monoclinic HfO2 (P21/c), interstitial O next to interstitial O, charge -2 / DFT (r2SCAN) (remark: such values missed their lab check) / initial-state O 1s core-level binding-energy shift relative to the perfect crystal (single atom 3.0 Å from the defect center, lower value of the 2 inequivalent sites at that distance): -0.64 eV / initial-state O 1s core-level shift (CLS, binding-energy scale) from pristine bulk for one atom in the shell 3.0 Å from the defect center, higher in value of the shell's 2 site classes: -0.58 eV / initial-state O 1s BE shift vs. pristine bulk (one atom, 3.1 Å from defect center): -0.27 eV / initial-state O 1s BE shift vs. pristine bulk (one atom, 3.3 Å from defect center): -0.31 eV / initial-state O 1s BE shift vs. pristine bulk (one atom, 3.5 Å from defect center): -0.36 eV
α-quartz SiO2 (P3221), S on O's site next to interstitial H, charge -1 / DFT (r2SCAN) (remark: such values missed their lab check) / initial-state O 1s BE shift vs. pristine bulk (one atom, 1.6 Å from defect center): -1.52 eV / initial-state O 1s BE shift vs. pristine bulk (one atom, 1.7 Å from defect center): -1.57 eV / initial-state O 1s BE shift vs. pristine bulk (one atom, 1.8 Å from defect center): -1.41 eV / O 1s ΔBE (initial state, defective minus perfect crystal, 2-atom average at 3.5 Å from the defect center): -0.83 eV / initial-state O 1s BE shift vs. pristine bulk (one atom, 4.0 Å from defect center): -0.71 eV / initial-state O 1s BE shift vs. pristine bulk (one atom, 4.2 Å from defect center): -0.65 eV
m-zirconia, N interstitial defect, q = +3 / DFT (r2SCAN) (remark: such values missed their lab check) / initial-state O 1s core-level binding-energy shift relative to the perfect crystal (single atom 1.3 Å from the defect center, lower value of the 2 inequivalent sites at that distance): 4.71 eV / initial-state O 1s core-level shift (CLS, binding-energy scale) from pristine bulk for one atom in the shell 1.3 Å from the defect center, higher in value of the shell's 2 site classes: 5.00 eV / initial-state O 1s BE shift vs. pristine bulk (one atom, 2.4 Å from defect center): 0.49 eV / initial-state O 1s core-level binding-energy shift relative to the perfect crystal (single atom 2.5 Å from the defect center, lower value of the 2 inequivalent sites at that distance): 0.39 eV / initial-state O 1s core-level shift (CLS, binding-energy scale) from pristine bulk for one atom in the shell 2.5 Å from the defect center, higher in value of the shell's 2 site classes: 0.53 eV / initial-state O 1s BE shift vs. pristine bulk (one atom, 2.7 Å from defect center): 0.62 eV
ordered Hf<sub>0.5</sub>Zr<sub>0.5</sub>O<sub>2</sub> (Pc), W at the Hf position, polar orthorhombic, layer-by-layer Hf/Zr ordering on (001), defect charge +2 / DFT (r2SCAN) (remark: such values missed their lab check) / initial-state O 1s BE shift vs. pristine bulk (one atom, 3.4 Å from defect center): 0.28 eV / initial-state O 1s BE shift vs. pristine bulk (one atom, 3.6 Å from defect center): 0.28 eV
InGaZnO<sub>4</sub> (IGZO) (P2/m), complex formed by Al at the Zn position and an In vacancy defect, Ga and Zn arranged in rows, -2 charge state, 6-fold oxygen-coordinated In site, bond lengths 2.15 to 2.21 Å / DFT (r2SCAN) (remark: such values missed their lab check) / initial-state O 1s BE shift vs. pristine bulk (one atom, 1.2 Å from defect center): -1.46 eV / initial-state O 1s BE shift vs. pristine bulk (one atom, 1.9 Å from defect center): -0.27 eV / O 1s ΔBE (initial state, defective minus perfect crystal, 2-atom average at 2.8 Å from the defect center): -1.44 eV / O 1s ΔBE (initial state, defective minus perfect crystal, 2-atom average at 3.1 Å from the defect center): -0.23 eV / initial-state O 1s BE shift vs. pristine bulk (one atom, 3.2 Å from defect center): -1.44 eV / initial-state O 1s BE shift vs. pristine bulk (one atom, 3.3 Å from defect center): -1.42 eV
beta-gallium oxide, complex formed by N at the O position and an O vacancy defect, charge +1, on the Ga site with 4 O at 1.84 to 1.87 Å, the O site with 4 Ga at 1.87 to 2.08 Å and the O site with 4 Ga at 1.87 to 2.08 Å / DFT (r2SCAN) (remark: such values missed their lab check) / initial-state O 1s BE shift vs. pristine bulk (one atom, 2.3 Å from defect center): 0.36 eV / initial-state O 1s BE shift vs. pristine bulk (one atom, 2.5 Å from defect center): 0.06 eV / initial-state O 1s BE shift vs. pristine bulk (one atom, 2.6 Å from defect center): 0.45 eV / initial-state O 1s BE shift vs. pristine bulk (one atom, 2.7 Å from defect center): 0.40 eV / initial-state O 1s core-level binding-energy shift relative to the perfect crystal (single atom 2.9 Å from the defect center, lower value of the 2 inequivalent sites at that distance): -0.09 eV / initial-state O 1s core-level shift (CLS, binding-energy scale) from pristine bulk for one atom in the shell 2.9 Å from the defect center, higher in value of the shell's 2 site classes: 0.52 eV
anatase titanium dioxide (I4<sub>1</sub>/amd), complex formed by a Ti vacancy defect and a H interstitial defect, q = -3 / DFT (r2SCAN) (remark: such values missed their lab check) / initial-state O 1s BE shift vs. pristine bulk (one atom, 1.4 Å from defect center): -0.04 eV / initial-state O 1s BE shift vs. pristine bulk (one atom, 1.7 Å from defect center): -0.49 eV / initial-state O 1s core-level binding energy shift relative to pristine bulk for an atom 2.4 Å from the defect center (3rd highest value among 3 inequivalent site types at that distance): -0.72 eV / initial-state O 1s core-level binding energy shift relative to the pristine crystal for an atom 2.4 Å from the defect center (2nd highest value among 3 inequivalent site types at that distance): -0.61 eV / oxygen 1s initial-state core-level shift (CLS) in binding energy with respect to the pristine crystal, for the one atom with the highest value among 3 inequivalent types 2.4 Å from the center of the defect: -0.54 eV / initial-state O 1s BE shift vs. pristine bulk (one atom, 2.6 Å from defect center): -0.51 eV
alpha-alumina, Ir at the Al position, q = 0 / DFT (r2SCAN) (remark: such values missed their lab check) / average initial-state O 1s core-level shift (CLS, binding-energy scale) from pristine bulk for 3 atoms in the shell 2.0 Å from the defect center, lower in value of the shell's 2 environments: 0.25 eV / oxygen 1s initial-state chemical shift in binding energy, referenced to the perfect lattice and averaged over the 3 atoms in the higher-valued of 2 distinct sets lying 2.0 Å from the centre of the defect: 0.61 eV / O 1s ΔBE (initial state, defective minus perfect crystal, 3-atom average at 3.2 Å from the defect center): 0.01 eV